Calculated properties

r2SCAN+rVV10 predicts that rhombohedral SnBi3Cs3S8 (R-3m) has an average volume per atom of 31.1 Å³ per atom.
DFT-r2SCAN predicts that tetragonal AgRhMg2 (P4/mmm) has a principal component of the electric field gradient at the silver site of 8.75 ×10²¹ V/m² and a η of the EFG at Ag of 0.00.